Calculated properties

amorphous In-Zn oxide (In:Zn = 1:3), In atom (with a share of the trapped electrons; neighbours O at 2.20, 2.25, 2.26, 2.27 and 2.38 Å; nearest metal Zn at 2.72 Å; 2.13 Å from the defect) at an O vacancy with one H 3.5 Å away (charge -1; as H on metal; the missing O was bonded to 1 In and 3 Zn; the metals nearest to the vacant site are Zn at 1.5 Å, Zn at 2.0 Å, Zn at 2.1 Å, In at 2.1 Å and In at 3.5 Å); DFT (r2SCAN) (remark: a learned potential made the glass; it may ionize in a larger cell; metals trap two of the electrons, and in HSE06 such forms are almost never as stable as charge +1); gain of s electrons in the atom's sphere (relative to the same atom without the defect) 0.08
amorphous multicomponent oxide with In, Ga and Zn cations in a mole ratio of 4:1:1, In atom (with a share of the trapped electrons; neighbours O at 2.08, 2.09, 2.15 and 2.22 Å; nearest metal In at 3.08 Å; 2.03 Å from the defect) at an O vacancy (charge 0; the missing O was bonded to 4 In; nearest metals In at 1.8 Å, In at 2.0 Å, In at 2.4 Å, In at 2.7 Å and In at 3.6 Å); DFT (r2SCAN) (remark: a learned potential made the glass; it may ionize in a larger cell); gain of s electrons in the atom's sphere (relative to the same atom without the defect) 0.05